First-principles data

| crystal | system | method | remark | relative change in interlayer spacing from the bulk value for cation layers 1 and 2 (layer 1 at the surface, mean of the two faces) [%] |
|---|---|---|---|---|
| isolated slab with 2 metal-atom layers built from bulk antipolar Pbca ZrO2 in the (211) orientation | Miller indices referred to a 10.1 × 5.3 × 5.1 Å cell, clean surface | r2SCAN+rVV10 | this method missed its lab check; it may have no barrier to the lower form; only metastable | 0.5 |